DFT results

[vdW-DF2] butanal adsorbed on bare Mo(110), coverage 0.89 per nm², intact (remark: the same calculation in r2SCAN+rVV10 missed its lab check): adsorption energy (negative if bound) = -1.44 eV
[HSE06-D3//r²SCAN+rVV10] GeH4 adsorbed on amorphous Al2O3 with 7.2 OH per nm², coverage 0.90 per nm², intact (remark: not checked against measurements; one small patch, and a learned potential made the glass; the surface is metastable, as it has a lower form): adsorption energy (negative if bound) = -0.47 eV
[r²SCAN+rVV10] ClF₃ on fluorinated m-HfO₂(001) (7.6 bridging F/nm²), intact molecule, surface coverage 0.95 nm^-2 (remark: not checked against measurements; one of several forms of this termination; the surface is metastable, as it has a lower form; at best metastable, as a reacted form is lower in r2SCAN+rVV10): adsorption energy (negative if bound) = -0.89 eV
[rev-vdW-DF2//r²SCAN+rVV10] F adatom on clean GaN(101̄0), adsorbate surface density 1.01 × 10¹⁸ m⁻² (remark: not checked against measurements): adsorption energy (negative if bound) = -3.88 eV, adsorption energy (against half a free F2 molecule) = -2.70 eV
[rev-vdW-DF2] Al(Me-amd)Cl₂/IrAl(110) (Al/Ir termination), Me-amd: N,N'-dimethylacetamidinate (remark: this method missed its lab check): adsorption energy (negative if bound) = -2.12 eV, formation energy (against Al(s), CH4(g), NH3(g), HCl(g) and H2(g)) = -1.17 eV
[rev-vdW-DF2//r²SCAN+rVV10] CHF3 adsorbed on fluorinated monoclinic ZrO2(-111), with 18.0 F per nm², coverage 0.75 per nm², intact (remark: not checked against measurements; the surface is metastable, as it has a lower form): adsorption energy (negative if bound) = -0.25 eV
[RPBE//rev-vdW-DF2] H2O2 adsorbed on Rh(111) (remark: the same calculation in rev-vdW-DF2 missed its lab check; some starts fell apart, so it may be short-lived): adsorption energy (negative if bound) = -0.07 eV, formation energy (against H2O(g) and H2(g)) = 3.42 eV
[rev-vdW-DF2] SiI₃CH₃(ads) on Mo₃Si(110) with Si termination (remark: this method missed its lab check): adsorption energy (negative if bound) = -2.17 eV, formation energy (against CH4(g), SiH4(g), HI(g) and H2(g)) = -4.12 eV
[rev-vdW-DF2//r²SCAN+rVV10] N₂H₄/a-SiO₂ with 4.1 surface OH groups per nm², intact molecule, surface coverage 0.69 nm^-2 (remark: the same calculation in r2SCAN+rVV10 missed its lab check; one small patch, and a learned potential made the glass; the surface is metastable, as it has a lower form): adsorption energy (negative if bound) = -1.10 eV
[vdW-DF2] Mo(NMe2)4 adsorbed on bare Ru(0001), intact molecule, surface coverage 0.99 nm^-2 (remark: the same calculation in r2SCAN+rVV10 missed its lab check): adsorption energy (negative if bound) = -2.03 eV
[r²SCAN+rVV10//rev-vdW-DF2] C2H4 adsorbed on Ni(111) (remark: the same calculation in rev-vdW-DF2 missed its lab check): adsorption energy (negative if bound) = -1.29 eV, formation energy (against CH4(g) and H2(g)) = 1.33 eV
[r²SCAN+rVV10] CH₄ on clean Si(100)-p(2×2) with buckled dimers, intact molecule, surface coverage 0.85 nm^-2 (remark: this method missed its lab check): adsorption energy (negative if bound) = -0.18 eV
[r²SCAN+rVV10] ZrCp(NMe2)3 adsorbed on TiN(111), with a full layer of NH in the places of the next N, intact molecule, surface coverage 0.68 nm^-2 (remark: not checked against measurements; an idealized termination): adsorption energy (negative if bound) = -0.89 eV
[rev-vdW-DF2//r²SCAN+rVV10] Hf(NEtMe)4 adsorbed on bare Ge(100), with buckled dimers (p(2×2)), intact molecule, surface coverage 0.39 nm^-2 (remark: the same calculation in r2SCAN+rVV10 missed its lab check): adsorption energy (negative if bound) = -2.00 eV
[HSE06-D3//r²SCAN+rVV10] PH3 adsorbed on fluorinated β-Ga2O3(010), with 2.9 terminal F and 8.7 bridging F per nm², coverage 0.73 per nm², intact (remark: not checked against measurements; the surface is metastable, as it has a lower form; a bond of the surface opens): adsorption energy (negative if bound) = -1.50 eV
[RPBE-D3//r²SCAN+rVV10] W(CO)₆ on fluorinated wurtzite ZnO(101̄0) with 11.9 F/nm², intact molecule, surface coverage 0.75 nm^-2 (remark: not checked against measurements; the surface is metastable, as it has a lower form): adsorption energy (negative if bound) = -0.54 eV
[RPBE//rev-vdW-DF2] HI adsorbed on the Co/Si termination of CoSi₂(110) (remark: the same calculation in rev-vdW-DF2 missed its lab check; some starts fell apart, so it may be short-lived): adsorption energy (negative if bound) = -0.09 eV
[RPBE-D3//r²SCAN+rVV10] MoF₆ on Si₀.₅Ge₀.₅(100)-(2×1):Cl, one Cl on every dimer atom, intact molecule, surface coverage 0.82 nm^-2 (remark: not checked against measurements; the gap nearly closes, so it's sensitive to the cell and method; one random arrangement of the alloy): adsorption energy (negative if bound) = -0.20 eV
[r²SCAN+rVV10//rev-vdW-DF2] IrCl₃/Ir(111) adsorption system (remark: the same calculation in rev-vdW-DF2 missed its lab check): adsorption energy (negative if bound) = -4.99 eV, formation energy (against Ir(s), HCl(g) and H2(g)) = -1.68 eV
[r²SCAN+rVV10] SiMe2(NMe2)2 adsorbed on a free monolayer of WSe2, intact molecule, surface coverage 0.66 nm^-2 (remark: not checked against measurements): adsorption energy (negative if bound) = -0.53 eV
[rev-vdW-DF2//r²SCAN+rVV10] HfCp2Cl2 adsorbed on β-Si3N4(0001) with 6.0 F and 6.0 NH per nm², intact molecule, surface coverage 0.67 nm^-2 (remark: not checked against measurements): adsorption energy (negative if bound) = -0.59 eV
[HSE06-D3//r²SCAN+rVV10] Si(nPr)(OMe)3 adsorbed on amorphous Si2N2O with 1.7 NH2, 3.4 OH and 3.4 NH per nm², intact molecule, surface coverage 0.85 nm^-2 (remark: not checked against measurements; one small patch, and a learned potential made the glass; the surface is metastable, as it has a lower form): adsorption energy (negative if bound) = -0.96 eV
[r²SCAN+rVV10] Hf(NEtMe)4 adsorbed on bare α-MoO3(010), intact molecule, surface coverage 0.77 nm^-2 (remark: not checked against measurements; the gap nearly closes, so it's sensitive to the cell and method): adsorption energy (negative if bound) = -1.81 eV
[RPBE//rev-vdW-DF2] CH₃CN adsorbed on the Al/Ni termination of NiAl(110) (remark: the same calculation in rev-vdW-DF2 missed its lab check): adsorption energy (negative if bound) = -0.13 eV, formation energy (against CH4(g), NH3(g) and H2(g)) = 3.36 eV
[RPBE-D3//r²SCAN+rVV10] RuO₄ adsorbed on bare rutile-phase SnO₂(110), intact molecule, surface coverage 0.78 nm^-2 (remark: not checked against measurements; depends on the slab's thickness): adsorption energy (negative if bound) = -0.82 eV
[vdW-DF2] atomic H adsorbed on bare NiSi(010), in the setting Pnma, whose b is the shortest axis, adsorbate surface density 0.89 × 10¹⁸ m⁻² (remark: not checked against measurements; the thin slab distorts; the surface is metastable, as it has a lower form): adsorption energy (negative if bound) = -2.87 eV, adsorption energy (against half a free H2 molecule) = -0.42 eV
[RPBE//rev-vdW-DF2] CH3NCH2 adsorbed on Si-terminated ZrSi2(021) (axes c < a < b) (remark: the same calculation in rev-vdW-DF2 missed its lab check): adsorption energy (negative if bound) = -0.82 eV, formation energy (against CH4(g), NH3(g) and H2(g)) = 2.50 eV
[optB88-vdW//rev-vdW-DF2] SiI2 adsorbed on Si-terminated C49-TiSi2(021) (axes a < c < b) (remark: the same calculation in rev-vdW-DF2 missed its lab check; an adsorbate has partly split; some starts fell apart, so it may be short-lived): adsorption energy (negative if bound) = -2.27 eV, formation energy (against HI(g), SiH4(g) and H2(g)) = -2.39 eV
[rev-vdW-DF2//r²SCAN+rVV10] W(CO)₆ on AlN(0001) terminated by a 3:1 mix of NH₂ and NH₃ on the top Al atoms, intact molecule, surface coverage 1.00 nm^-2 (remark: not checked against measurements; the slab has an unscreened polarization field): adsorption energy (negative if bound) = -0.37 eV
[r²SCAN+rVV10] NH₂ on θ-TaN(0001), clean Ta-terminated slab, intact molecule, surface coverage 1.12 nm^-2 (remark: this method missed its lab check; the program warned about an electronic state; the surface is metastable, as it has a lower form; at best metastable, as a reacted form is lower in r2SCAN+rVV10): adsorption energy (negative if bound) = -4.59 eV